DFT results

| compound | space group | functional | result |
|---|---|---|---|
| Cu3PO4 | P-43m | MS0 | R(589 nm) 13.58 %; n(589 nm) 2.092; optical extinction coefficient at a wavelength of 589 nm 0.351; n(193 nm) 1.824; optical extinction coefficient at a wavelength of 193 nm 0.751 |
| tetragonal SnNb7 | I4/mmm | hybrid DFT (HSE06) | second-order elastic constant C33 244.2 GPa; second-order elastic constant C44 23.77 GPa; VRH Poisson's ratio 0.397; speed of sound (longitudinal, polycrystalline) 5.072 km s⁻¹; shear sound speed (polycrystalline) 2.097 km s⁻¹; Debye temperature from elastic constants 268.0 K |